First-principles data

Q: What does WC give for InAlSb2 (P3m1) (-1.5% biaxial strain in the (0001) plane, other dimensions held)?
A: The orientationally averaged effective hole mass (harmonic average) is 0.108 mₑ.